Calculated properties

compound & system & method & remark & passivation reaction energy relative to Br2 molecules, with the Fermi level at In0.5Ga0.5As midgap (negative if exothermic) [eV] & HBr-based passivation reaction energy with 1/2 H2 by-product (negative if exothermic), Fermi energy at mid-gap of In0.5Ga0.5As [eV] \\
\hline
Ga dangling bond (backed by two As and one O) with an added Br near the Al2O3/cation-terminated In0.5Ga0.5As(001) interface & interface 1 (cation-terminated upper (001) face of In0.5Ga0.5As under Al2O3), 0.4 Å into In0.5Ga0.5As & HSE06 & one site in one model; the site was built around H, so may be tight; a lower structure may be missing; not checked against measurements & -1.58 & -1.04 \\